DFT results

compound  symmetry  system  method  remark  result
hR24-WB3  R-3m  -  DFT (PBEsol)  -  B0 301 GPa
Ti-W-Pd compound Ti3WPd2  #65  3 GPa  EAM (force field)  doubtful: it relaxed to a cell whose proportions differ from the given one's by over 8%; without LO-TO splitting  top zone-centre optical mode 266 cm^-1
cubic CdO2  -  under biaxial strain of -3.6% in the (110) plane, other dimensions fixed  PET-OMAD-S (machine-learned potential)  -  energy difference ΔE with respect to the unstrained lattice 28.32 meV per atom; mean biaxial stress (tension positive) -10.92 GPa
PbGe3Si8  P3m1  -  TASK  -  DOS near EF (about ±0.4 eV) 0.065 states/eV per atom